Computed values

crystal & symmetry & theory & remark & result \\
\hline
Ca$_3$LaMg$_4$ & #123 & DFT-r2SCAN & - & nearest neighbours (Ca–Mg) 3.43 Å; nearest neighbours (La–Mg) 3.47 Å \\
Na$_2$LiIrO$_4$ & #10 & DFT-r2SCAN & - & electron effective mass 8.90 electron masses \\
TlSc(SO4)2 & C2/m & r²SCAN shifted to the HSE06 gap & - & refractive index at long wavelengths 1.66; electronic permittivity 2.77; refractive index at 589 nm 1.68; birefringence at long wavelengths 0.017; birefringence at 589 nm 0.018; Abbe number 50 \\
BaIrO3 & R-3m & DFT-r2SCAN & - & mean Bader basin volume (Ba) 22.3 Å³; mean Bader basin volume (Ir) 11.6 Å³; mean Bader basin volume (O) 12.1 Å³ \\
Li$_3$Sc$_3$ZrS$_8$ & #166 & DFT-r2SCAN & - & mean Bader charge (Li) 0.91 e; mean Bader charge (Sc) 1.88 e; mean Bader charge (Zr) 2.22 e; mean Bader charge (S) -1.32 e \\
Mn$_2$Pd$_8$Si & #71 & DFT-r2SCAN & - & electrons per atom (filled shells, Mn 3d) 5.4; band centre from the Fermi level (filled shells, Mn 3d) -2.96 eV; electrons per atom (filled shells, Pd 4d) 9.4; band centre from the Fermi level (filled shells, Pd 4d) -2.78 eV; electrons per atom (filled shells, Si 3p) 2.6; band centre from the Fermi level (filled shells, Si 3p) -4.44 eV \\
Ni(BF$_4$)F & #15 & r²SCAN+U & - & field gradient Vzz (Ni) -10.7 ×10²¹ V/m²; field gradient's asymmetry (Ni) 0.13; quadrupole coupling size (Ni) 41.9 MHz; highest NQR line (Ni) 21.0 MHz; field gradient Vzz (B) -0.105 ×10²¹ V/m²; field gradient's asymmetry (B) 0.98 \\
BaZn(SeO$_3$)$_2$ & #14 & DFT-r2SCAN & - & energy above hull 9 meV/atom; cohesive energy 4.18 eV/atom; density 4.63 g/cm³ \\
CaCuF$_6$ & #12 & DFT-r2SCAN & - & log moment slope with log volume 0.31; hydrostatic bulk modulus 31.6 GPa \\
Ba6Sr2Pt & Fm-3m & DFT-r2SCAN & - & mean Bader charge (Ba) 0.63 e; mean Bader charge (Sr) -0.81 e; mean Bader charge (Pt) -2.04 e \\
Mn$_2$GeCl$_6$ & #12 & r²SCAN+U+rVV10 & - & distance to the next valence band of its spin 0.05 eV \\
Sr$_3$YAl$_8$ & #160 & DFT-r2SCAN & - & interband ε2 (3 eV) 12; interband ε2 (5 eV) 5.3 \\
RuIrF$_6$ & #149 & r²SCAN shifted to the HSE06 gap & - & refractive index at long wavelengths 2.07; electronic permittivity 4.28; refractive index at 589 nm 2.25; birefringence at long wavelengths 0.081; birefringence at 589 nm 0.101; onset of direct absorption at 1 per μm 2.46 eV \\
Cs$_2$RbTlF$_4$ & #10 & DFT-r2SCAN & - & energy above hull 26 meV/atom; cohesive energy 3.56 eV/atom; density 5.37 g/cm³; formation energy with spin-orbit coupling -2.571 eV/atom \\
BaMnSn$_2$F$_8$ & #2 & r²SCAN+U+rVV10 & - & nearest neighbours (Mn–F) 2.06 Å; nearest neighbours (Sn–F) 2.17 Å; nearest neighbours (Ba–F) 2.65 Å \\
calcium astatide (CaAt$_2$) & #164 & r²SCAN+rVV10 & - & density 5.92 g/cm³ \\
Cu$_5$PS$_4$Cl$_2$ & #38 & r²SCAN shifted to the HSE06 gap & - & refractive index at 589 nm (along a) 2.80; refractive index at 589 nm (along b) 2.97; refractive index at 589 nm (along c) 2.81 \\
BaZnSn4 & Cmcm & DFT-r2SCAN & - & unscreened plasma energy of free electrons 3.58 eV; least unscreened plasma energy over polarisations 2.04 eV; lowest plasmon 11.83 eV; plasmonic quality −ε1/ε2 at 633 nm 0.12; sunlight absorbed by an opaque piece 38 %; daylight through a 10 nm film 21 % \\
V$_3$Ir$_2$Pt$_3$ & #71 & DFT-r2SCAN & metallic, and in good metals electrons carry most of the heat & bulk over shear modulus 1.83; longitudinal sound speed 5.14 km/s; transverse sound speed 2.89 km/s; mean sound speed 3.21 km/s; Debye temperature 394 K; minimum lattice thermal conductivity 1.0 W/(m K) \\
C18H12N2O6 & P-1 & r²SCAN+rVV10 shifted to the HSE06 gap & - & refractive index at long wavelengths 1.88; electronic permittivity 3.53; refractive index at 589 nm 1.99; birefringence at long wavelengths 0.531; birefringence at 589 nm 0.695; Abbe number 8.6 \\
K$_3$La$_2$InS$_6$ & #12 & r²SCAN+rVV10 & - & electron effective mass 0.82 electron masses \\
C$_{12}$H$_{16}$N$_3$O$_2$ & #15 & r²SCAN+rVV10 & - & mean Bader charge (C) 0.21 e; mean Bader charge (H) 0.05 e; mean Bader charge (O) -0.55 e; mean Bader charge (N) -0.76 e \\
Rb$_2$AgFeF$_6$ & #225 & r²SCAN+U & - & electrons per atom (filled shells, Rb 4p) 6.0; band centre from the valence band top (filled shells, Rb 4p) -9.63 eV; electrons per atom (filled shells, Ag 4d) 9.9; band centre from the valence band top (filled shells, Ag 4d) -1.13 eV; electrons per atom (filled shells, Fe 3d) 5.5; band centre from the valence band top (filled shells, Fe 3d) -6.73 eV \\
TlAg$_2$CdCl$_8$ & #10 & DFT-HSE06 & - & calculated least direct gap 0.60 eV; calculated band gap with spin-orbit coupling 0.60 eV \\